r2SCAN on r2SCAN+rVV10 geometries run on Mo(110) with one threefold-site O atom per two top-layer Mo atoms (2×1 periodicity), intact adsorbed butanal, 0.89 nm⁻² coverage finished: adsorbate-modified work function = 4.77 eV
DFT (r2SCAN) run on quartz (SiO2) (P3_221, no. 154), (F_i–H_i) defect complex, total magnetic moment 1 μB for q = -1 and 0 μB for q = -2 (remark: one charge is never the lowest (negative U); the pair isn't bound at some charges) finished: mass-weighted structural difference ΔQ = (Σ m_i ΔR_i²)^½ between charge states -1 and -2 = 3.55 amu^½ Å, largest single-atom relaxation between charge states -1 and -2 = 0.34 Å
rev-vdW-DF2 run on SiH3 adsorbed on Si-terminated C54-TiSi2(111) (remark: this method missed its lab check) finished: formation energy relative to SiH4(g) and H2(g) = -0.40 eV
ωB97M-V//r2SCAN+rVV10 run on a-MoO3 surface (4.1 OH nm⁻²) representing the native oxide of molybdenum, reaction O-H* + MoO2Cl2 → O-MoOCl2(OH)*, 1.46 nm² of surface per supercell (remark: r2SCAN+rVV10 missed its lab check on barriers; an approximate top, which may be no true saddle; one patch of a glass that a learned potential made) finished: E_TS − E_IS, with the adsorbed state as initial state (IS) = 0.74 eV, transition-state energy referenced to the reactants at infinite separation = 0.06 eV
DFT (PBEsol) run on Cu (Fm-3m, no. 225), open step along [11-2] on the (111) surface, unreconstructed monatomic step, vicinal (465) surface, terrace width 12.6 Å, Cu atom with coordination number 10 (cutoff 3.03 Å) finished: atomic shift from the bulk-truncated position perpendicular to the vicinal plane (positive toward the vacuum) = 0.05 Å, average relative bond-length change Δd/d_bulk = 0.0 %, occupied d-band center relative to the Fermi level = -2.67 eV
B3LYP-D4/C-PCM run on aqueous oxidation of the Si-Si bond of Si(SiH3)2(OH)-SiH3 (a cluster model of silicon) by H2O2 with F⁻, 3 extra explicit H2O, preassociated etchant at 1 mol/L, multistep oxidation (remark: this method missed its lab check) finished: G(top) − G(bottom) at 25 °C for the two points that set the ωB97M-V barrier = 78.8 kJ mol⁻¹
r2SCAN-D4/SMD//B3LYP-D4 run on Ta–N bond cleavage in TaO(OH)2-NHTaO(OH)2 (a cluster model of an oxidized tantalum nitride surface) by H3PO4 in aqueous solution, explicit solvation by 3 further H2O, 1 mol dm⁻³ etchant, mechanism in which the metal first coordinates the new ligand (remark: this method missed its lab check; includes the metal's uptake of water; the metal may hold too few waters; forms with a further bridge, which can be much lower, were left out) finished: ΔG_RC relative to isolated reactants (T = 25 °C) = -95.5 kJ mol⁻¹, Gibbs energy of activation Δ‡G for TS1 measured from the isolated reactants (formation of the Ta-O bond, 25 °C) = -76.3 kJ mol⁻¹, Gibbs free energy change from the separated reactants to the bond-intact intermediate bearing a new non-water ligand on the metal center at 25 °C = -126.6 kJ mol⁻¹, G_rel(TS2) at 25 °C (Ta–N bond rupture, isolated reactants = 0) = -84.5 kJ mol⁻¹, ΔG(separated reactants → product complex) at 25 °C = -172.3 kJ mol⁻¹
HSE06 on r2SCAN geometries run on a-InGaZnO (In:Ga:Zn = 1:3:6), O atom (bonded to 2 Ga and 1 Zn; to 2 Ga and 2 Zn without the defect; 3.36 Å from the defect) at an O vacancy (charge +2; the missing O was bonded to 1 In and 3 Zn; nearest metals Zn at 2.2 Å, In at 2.4 Å, Zn at 2.8 Å, Ga at 3.0 Å and Zn at 3.0 Å) (remark: such values missed their lab check; a learned potential made the glass) finished: ¹⁷O quadrupole coupling constant (C_Q) = 4.91 MHz